DFT results

With PBEsol, we obtain for Mn7Ru in Im-3m a ΔH$_f$ of 0.16 eV/atom.
With PBEsol, we obtain for UMn$_2$ in Imma, No. 74 a ΔH$_f$ of -0.07 eV/atom.